{"compound": "MnPd2Sn", "space_group": "Fm-3m, No. 225", "system": "(110) surface plane, 6.7-Å-thick slab", "method": "GGA-PBEsol", "total magnetic moment per atom [μB per atom]": 1.11}